Calculated properties

MnNi3 (space group P63/mmc), (0001) surface, 8.1 Å film / DFT-r2SCAN / nearest-neighbor distance averaged over all atoms 2.470 Å / distance between the top and bottom atomic planes of the slab 6.159 Å / shortest interatomic distance 2.456 Å
BSe, Si substituting for B in a sheet, 1 in 32 / DFT-r2SCAN / total spin magnetic moment of the cell 1 μ_B / largest on-site spin moment 0.052 μ_B
TaRh5Ga4 (space group P4/mmm) / DFT-PBEsol (remark: without LO-TO splitting) / highest phonon wavenumber at q = 0 (without LO–TO splitting) 248 cm^-1
VPt2Pd6(100) surface (space group Fmmm), 7.7 Å thick film / DFT-PBEsol / E_vac − EF 5.08 eV
La2OSe2(110) surface (space group Cmc2_1), 16.1 Å thick film / PBEsol+D3(BJ) (remark: doubtful: it includes the strain energy of another functional's geometry) / surface energy 1.38 J m⁻²
Cs2RuO2Cl4(100) surface (space group I4/mmm), 14.5 Å thick film / DFT-HSE06 / EA 4.55 eV
PrCd2, (10-10) film, about 9 Å thick, with Li for the outermost Cd / MGGAC / E_vac − EF 3.32 eV
Ta2NbWCo8 (space group P3m1), neutral Co vacancy (site 4 of 4), 36-atom simulation cell / HSEsol / density of states within about 0.4 eV of the Fermi energy 0.468 states/eV per atom / near-EF spin polarization 9.55 % / total spin magnetic moment of the cell 49.72 μ_B / largest on-site spin moment 2.171 μ_B
ordered ScCu2Ga1.5Al0.5 (space group P-4m2), Ge substitutional on Al, site fraction 1/4 / DFT-r2SCAN / density of states within about 0.4 eV of the Fermi energy 0.457 states/eV per atom
CsZnI3 (space group C2/m) / MACE-MPA-0 (machine-learned potential) / minimum optical phonon frequency ω_min at the Γ point (imaginary modes negative) 14.44 cm^-1
ordered PtS0.2SeTe0.8 (space group P3m1), P substitutional on Se (site 2 of 5), site fraction 1/15 / rVV10 / density of states within about 0.4 eV of the Fermi energy 0.341 states/eV per atom
Pd8Zn2As (space group Immm), (001) surface, 19.7 Å film / SG4 (remark: doubtful: it includes the strain energy of another functional's geometry) / surface energy 1.57 J m⁻²
Ca3Au2Zn2Sb4 (space group P-3m1) / DFT-r2SCAN / density of states within about 0.4 eV of the Fermi energy 0.126 states/eV per atom
ZnIn2SiO6 (space group R-3), Al substitutional on Si, site fraction 1/4 / DFT-r2SCAN / unit-cell edge length a 5.286 Å / lattice parameter c 13.06 Å / average distance from the impurity site to the 6 nearest atoms 1.901 Å / ΔV/V (per-atom volumes) 1.242 %
ErCuSi (space group P63/mmc), Lu substituting for Er, 1 in 8 / DFT-r2SCAN / near-EF spin polarization -72.84 % / total spin magnetic moment of the cell 20.68 μ_B / largest on-site spin moment 2.880 μ_B
Ba6Bi3O2 (space group I4/mmm) / DFT-r2SCAN / unit-cell edge length a 5.342 Å / lattice parameter c 28.55 Å
CuGeAsSe (space group R3m) / PET-OMat-S (machine-learned potential) / minimum optical phonon frequency ω_min at the Γ point (imaginary modes negative) 53.06 cm^-1
ordered Hf0.5Zr0.5Ga3 (space group P4/mmm), neutral Hf-on-Ga antisite (next to 8 Ga and 4 Zr), 32-atom simulation cell / DFT-r2SCAN / density of states within about 0.4 eV of the Fermi energy 0.355 states/eV per atom
Ir3Cu2(10-11) surface (space group R-3m), 6.9 Å thick film / BLYP (remark: doubtful: it includes the strain energy of another functional's geometry) / surface energy 1.93 J m⁻²
BaSrPdAl (space group R3m), neutral Ba-on-Sr antisite, 28-atom cell / r2SCAN+SOC / density of states within about 0.4 eV of the Fermi energy 0.874 states/eV per atom
B8 AlP, Sn substitutional on Al, site fraction 1/36 / optB88-vdW / density of states within about 0.4 eV of the Fermi energy 0.192 states/eV per atom
Ta2Pd (space group Fmmm), neutral Ta vacancy, 27-atom simulation cell / DFT-PBEsol / density of states within about 0.4 eV of the Fermi energy 0.771 states/eV per atom
monoclinic CaGe2O5, Se substitutional on O (site 1 of 3), site fraction 1/20 / DFT-HSE06 / unit-cell edge length a 6.728 Å / length of lattice vector b 8.926 Å / lattice parameter c 7.164 Å / average distance from the impurity site to the 2 nearest atoms 2.373 Å / ΔV/V (per-atom volumes) 6.525 %
Ta2WMoO11 (space group R3m), Zr substitutional on Ta (site 2 of 2), site fraction 1/4 / rVV10 / total spin magnetic moment of the cell 0.995 μ_B / largest on-site spin moment 0.229 μ_B
NaScAg2Cl6 (space group R3), Hg substitutional on Ag (site 2 of 2), site fraction 1/8 / DFT-HSE06 / unit-cell edge length a 6.870 Å / lattice parameter c 18.34 Å / average distance from the impurity site to the 6 nearest atoms 3.062 Å / ΔV/V (per-atom volumes) 1.468 %
FeRh2Al8 (space group Immm) / DFT-PBEsol (remark: not the ground state) / average volume per atom 14.4 A^3/atom
Fe, (0001)-cut slab, t ≈ 8 Å, outermost Fe atoms replaced with Ag / DFT-PBEsol (remark: doubtful) / magnetization M 0.28 Bohr magnetons per atom
Cu2SiSe3(100) surface (space group Cmc2_1), 5.7 Å thick film / HISS / theoretical Eg (direct) 2.989 eV
MgZr2Mo (space group P4/mmm), neutral Mo-on-Mg antisite, 32-atom simulation cell / DFT-r2SCAN / average outward displacement of the defect's nearest neighbors -0.058 Å / maximum atomic displacement in the host lattice 0.127 Å
In3Se2S (space group C2/m), Ga substituting for In (site 3 of 3), 1 in 18 / HSE06+D3(BJ) / theoretical largest eigenvalue gap in the neighborhood of the Fermi level 1.878 eV / theoretical electronic gap between occupied and empty levels 1.878 eV
La14InSn (space group P4/mmm), neutral In self-interstitial, 32-atom simulation cell, with respect to the elemental phases / PET-MAD-S 1.6 (machine-learned potential) / energy of formation -0.66 eV
ZrMnCu4 (space group F-43m) / DFT-r2SCAN / bulk modulus B0 139 GPa